The ligand transfer F* + SiBr4 → Br* + SiFBr3, which hands Br to a top Hf atom (originally bonded to 6 F) on HfF4(100) (1.52 nm² cell) was studied in HSE06-D3(BJ)//r2SCAN+rVV10 (remark: r2SCAN+rVV10 missed its lab check on barriers), where its reaction barrier with respect to the adsorbed reactant equals 0.85 eV, its E_TS − E_separated reactants equals 0.23 eV and its energy barrier of the back reaction from the adsorbed products equals 0.94 eV.
Within r2SCAN meta-GGA, Hf on Zr's site next to interstitial O in monoclinic ZrO2 [P21/c] (charge -2) (remark: such values missed their lab check) is found to have an initial-state O 1s core-level shift ΔE_B with respect to the perfect crystal for the atom at 4.2 Å from the defect centre of -0.58 eV and an initial-state O 1s core-level shift ΔE_B with respect to the perfect crystal for the atom at 5.4 Å from the defect centre of -0.45 eV.
antipolar o-ZrO2 (Pbca) with 6.25% of cation sites occupied by Ba and 12.5% by Ta (σ = 0, single SQS configuration, Zr26Ta4Ba2O64) was studied in r2SCAN+rVV10 (remark: not checked against measurements), where its shortest lattice parameter of the pseudocubic cell equals 5.061 Å, its intermediate edge length of the pseudocubic cell equals 5.113 Å and its max(a_pc, b_pc, c_pc) equals 5.289 Å.
An O atom (bonded to 4 Zn; 3.63 Å from the defect) at interstitial H (charge -1; as a hydroxyl; nearest metals Zn at 2.5 Å, Zn at 2.6 Å, Zn at 3.0 Å, Ga at 3.0 Å and Zn at 3.2 Å) in gallium zinc oxide (amorphous, 1 Ga per 1 Zn) was studied in r2SCAN meta-GGA (remark: not checked against measurements; a learned potential made the glass; metals trap two of the electrons; without the cell's charged background, about 0.2 eV higher per unit of positive charge; with the core hole its sign may differ), where its initial-state O 1s binding energy relative to the average for oxygen in the defect-free film equals -0.62 eV and its initial-state O 1s core-level binding energy shift relative to the same atom in the defect-free structure equals -0.13 eV.
Within HSE06 hybrid DFT, substitutional C on the Zn site (C_Zn) in S3SeZn4 [P-43m] (ordered alloy) is found to have a r_min(C–S), charge state q = +2 of 1.88 Å, a C displacement from the ideal lattice site, charge state +2 of 0.04 Å, a r_min(C–S), charge state q = +1 of 1.77 Å, a C displacement from the ideal lattice site, charge state +1 of 0.66 Å, a r_min(C–S), charge state q = -1 of 1.58 Å and a C displacement from the ideal lattice site, charge state -1 of 2.66 Å.
the Langmuir–Hinshelwood step acac(a) + H2O(a) → Hacac(a) + OH(a) over Ir(100) (Hacac: acetylacetone (enol), acac: acetylacetonate) was studied in RPBE//rev-vdW-DF2, where its activation energy relative to the separately adsorbed reactants equals 0.93 eV.
W on Pd's site in Pd2Si [P-62m] (the lowest of the inequivalent sites, rich limits set by the pure elements or spontaneous vacancies, ignoring other compounds) was studied in optB86b-vdW on r2SCAN geometries (remark: not checked against measurements), where its heat of solution of bulk tungsten at the Pd-rich limit equals 2.36 eV and its heat of solution of bulk tungsten at the Si-rich limit equals 1.35 eV.
Within rev-vdW-DF2, CH2CH2OH on Ru(0001) with 1.9 chd nm⁻² preadsorbed (1.59 nm² cell, chd: 1,3-cyclohexadiene) (remark: this method missed its lab check on clean surfaces) is found to have an E_form (ref. CH4(g), H2O(g), H2(g)) of 1.44 eV.
A surface Hf atom (bonded to 6 O, and to O of the adsorbate; 0.9 Å below the adsorbate-free surface's top heavy atom; one of 3 alike) beside reacted dicobalt hexacarbonyl tert-butylacetylene (rearranged) on clean m-HfO2(-111) (adsorbate coverage of 0.76 per nm²) was studied in r2SCAN ΔSCF on r2SCAN+rVV10 geometries (remark: its lab check passed, but had no case like this; other products may be lower; less sure, as electrons probably drifted into a level that the hole pulls down; less sure for a transition metal in a compound), where its Hf 4f7/2 core-level shift with respect to the substrate line equals 0.15 eV and its Hf 4f7/2 XPS shift due to final-state effects, measured from the substrate's own peak equals 0.05 eV.
The reaction Al-N-H* + AlCl3 → Al-N-AlCl2* + HCl (next cycle's ligand exchange; following N-H* + AlMe3 → N-AlMe2* + CH4 and then N-AlMe2* + NH3 → N-AlMe(NH2)* + CH4 and then N-AlMe(NH2)* + NH3 → N-Al(NH2)2* + CH4; the grafted Al is bonded to one N and two NH2 of the surface) on β-Si3N4(0001) with 6.0 NH2 and 6.0 NH per nm² (1.50 nm² cell) was studied in HSE06-D3(BJ)//r2SCAN+rVV10, where its calculated E_gap (thin slab, incl. surface states, before reaction) equals 4.17 eV, its ε_HOMO of the starting slab relative to the vacuum level equals -5.02 eV, its E_LUMO of the slab vs. vacuum (before the step) equals -0.85 eV, its calculated thin-slab E_g including surface states after reaction and desorption of any gaseous byproduct equals 4.50 eV, its highest occupied orbital energy E_HOMO of the reacted slab (vacuum level at zero, any gaseous product desorbed) equals -6.20 eV and its vacuum-aligned lowest empty level of the slab after reaction and purge of any gaseous product equals -1.70 eV.
Within optB88-vdW on rev-vdW-DF2 geometries, an ordered monolayer of the thiol C12H10S (R-SH → RS* + ½ H2, R = biphenyl-4-yl) on pristine Ta(110) (5.21 × 10¹⁴ molecules/cm², 2 per cell) (remark: not checked against measurements; noisy by about 0.05 eV) is found to have a work function of the surface without the monolayer of 4.99 eV.
Si-N bond scission by aqueous H3PO4 in SiF3-NHSi(OH)3 (a model cluster for Si3N4) (3 additional explicit water molecules, 1 M etchant, associative mechanism) was studied in PBE0-D3(BJ)/SMD//B3LYP-D4 (remark: this method missed its lab check), where its G(reactant complex) − G(separated reactants) at 25 °C equals 16.7 kJ mol⁻¹, its ΔG of the first intermediate (adduct) vs. separated reactants at 25 °C equals -1.5 kJ mol⁻¹, its ΔG‡(TS2, H transfer) measured from the separated reactants at 25 °C equals 23.8 kJ mol⁻¹, its ΔG of the second intermediate vs. separated reactants (adduct, 25 °C) equals -18.5 kJ mol⁻¹, its Gibbs free energy of TS3 (Si-O bond formation) relative to the separated reactants at 25 °C equals 8.9 kJ mol⁻¹ and its Int3 adduct free energy vs. free reactants (25 °C) equals -25.6 kJ mol⁻¹.
Within DD-r2SCAN + one-dimensional multiphonon theory with HSE06 coupling, B on C's site next to interstitial H in C [Fd-3m] (net spin 1 μB at charge -1 and 0 μB at charge -2) (remark: the pair isn't bound at some charges; such values missed their lab check badly, and real capture can be far faster) is found to have an electron capture cross section by direct multiphonon emission at room temperature for the defect in charge state -1 of 2.1e-19 cm².
Within HSE06-D3(BJ)//r2SCAN+rVV10, the etch step (*O)2SiF2 + H2O(g) → (*O)SiF2(OH) + *OH (H2O breaking the Si-O back bond; once the site has reacted with 1 HF) on amorphous SiO2 with an areal fluorine density of 4.1 atoms/nm² (fourfold-coordinated Si, initially 1.56/1.57 Å from its F neighbors and 1.60/1.60 Å from its O neighbors, 1.60 Å bond dissociates, 1.45 nm² simulation cell) (remark: r2SCAN+rVV10 missed its lab check on barriers; one patch of a glass that a learned potential made; one site of one small amorphous model; the surface is metastable, as it has a lower form) is found to have a reaction barrier measured from the adsorbed initial state of 1.16 eV, an energy of the transition state with respect to the infinitely separated reactants of 0.76 eV and a ΔE‡_rev of 1.13 eV.
SiH2I2* → SiHI2* + H* on Ru/Si-terminated RuSi(110) (CsCl-type) with 5.1 I per nm² already adsorbed (surface cell area 0.97 nm²) was studied in RPBE//rev-vdW-DF2, where its E_TS relative to the gas-phase reactant equals 1.86 eV.
Within optB88-vdW//rev-vdW-DF2, the decomposition of Al(C2H5)3* to Al(C2H5)2* + C2H5* on PF3-covered Al/Ir-terminated IrAl(110) at 2.9 PF3/nm² (surface cell area 1.02 nm²) (remark: the same calculation in rev-vdW-DF2 missed its lab check on clean surfaces' barriers; the barrier may be far too high, as the path may not begin at the reactant's lowest pose; the saddle has no imaginary mode on a rigid slab) is found to have an E_TS relative to the gas-phase reactant of -1.02 eV.
Within LAK on r2SCAN geometries, an O atom (bonded to 1 Ga and 2 Zn; 3.53 Å from the defect) at an O vacancy holding one H (charge -1; as H on metal; the missing O was bonded to 2 Ga and 1 Zn; nearest metals Ga at 1.4 Å, Ga at 1.6 Å, Zn at 1.7 Å, Zn at 3.2 Å and Zn at 3.3 Å) in gallium zinc oxide (amorphous, 1 Ga per 5 Zn) (remark: such values missed their lab check; a learned potential made the glass; it may ionize in a larger cell; metals trap two of the electrons, and in HSE06 such forms are almost never as stable as charge +1) is found to have a ¹⁷O quadrupolar coupling constant C_Q of 4.91 MHz.
A W atom (bonded to 3 O at 2.06 to 2.26 Å and 5 W at 2.69 to 3.20 Å; bonded to the added O; in the electrode's outer plane) at interstitial O (1.4 Å outside the electrode's outer plane) in a stack of amorphous HfO2 film with W(110) top and bottom electrodes and 6.2 × 10¹⁴ cm⁻² of extra oxygen was studied in r2SCAN ΔSCF (remark: atoms' shifts narrowly missed their lab check; one small model of the interface; the stack has a lower, rebuilt form), where its W 4f7/2 CEBE (zero at E_F, scale calibrated to one measured line) equals 31.74 eV and its W 4f core-level shift relative to the mean binding energy inside the defect-free electrode equals 0.66 eV.
Within LAK on r2SCAN geometries, a Zn atom (bonded to 4 O; 2.43 Å from the defect) at interstitial H (charge -1; as a hydroxyl; nearest metals Zn at 2.4 Å, Zn at 2.4 Å, In at 2.6 Å, In at 2.7 Å and Ga at 3.1 Å) in amorphous multicomponent oxide with In, Ga and Zn cations in a mole ratio of 5:1:6 (remark: such values missed their lab check; a learned potential made the glass; it may ionize in a larger cell; metals trap two of the electrons, and in HSE06 such forms are almost never as stable as charge +1) is found to have a QCC C_Q for Zn-67 of -16.5 MHz.
H2O2-mediated Zr–O bond scission in the ZrO2 model cluster Zr(OH)F2-OZr(OH)3 in water without cleavage of the etchant's O–O bond (3 additional explicit H₂O, etchant at 1 mol L⁻¹, path starting with binding of the new group at the metal center) was studied in ωB97M-V/C-PCM//B3LYP-D4 (remark: this method missed its lab check; the metal has fewer neighbors than in many solids, so may react far more easily than its film; the metal may hold too few waters; ωB97M-V's barriers on metals are below measured ones; forms with a further bridge, which can be much lower, were left out), where its maximum Gibbs energy rise from the reactants or any minimum to a later transition state at 25 °C equals 78.6 kJ mol⁻¹ and its per-bond log10 TST rate (rate in s⁻¹) for 1 M etchant at T = 25 °C equals -1.0.
An N atom (bonded to H and 2 C, and to Ti of the surface) of intact adsorbed HNMe2 on hydroxylated anatase TiO2(001), with 4.7 terminal OH per nm² (coverage 0.78 per nm²) was studied in r2SCAN on r2SCAN+rVV10 geometries (remark: the real surface's full reconstruction is left out; at best metastable, as a reacted form is lower), where its ground-state QTAIM charge of N equals -1.16 e, its q_Bader(N) with the core hole (hole charge included) equals -1.21 e and its extra electrons in the adsorbate's Bader volumes with the core hole relative to the ground state (overestimate of charge transfer) equals 0.20.
gaseous Co(CF3)(CO)4 (name: tetracarbonyl(trifluoromethyl)cobalt) was studied in ωB97X-D3(BJ), where its shortest centre–ligand Co–C bond distance equals 1.827 Å, its maximum centre-to-ligand Co–C distance equals 1.965 Å, its smallest ∠(C–Co–C) equals 87 ° and its largest carbon–cobalt–carbon bond angle equals 180 °.
Within HSE06 at r2SCAN's lattice, C on O's site next to W on Hf's site in HfZrO4 [Pc] (polar orthorhombic phase, Hf and Zr in alternate (001) planes, charge -2, at a 4-fold site of O, C1 symmetry) is found to have a d(C–W) at the defect of 1.861 Å.
Within PBEsol (partly with r2SCAN force constants) + T-matrix and Boltzmann transport, Cd on Si's site in 4H-SiC [P63mc] (4H polytype, hexagonal (h) Si site, charge +1, 3 unpaired electrons, no free-carrier scattering, 1e20 defects/cm³, averaged over directions) (remark: the same calculation in r2SCAN missed its lab check on dopants that give free carriers; the defect's scattering is probably a little low; leaves out scattering by the defect's spin or reorientation; from a small supercell, whose images affect the defect strongly; sensitive to a small gap between the defect's levels) is found to have a lattice thermal conductivity κ_L at room temperature including only the force-constant perturbation of the defect of 222 W/(m·K).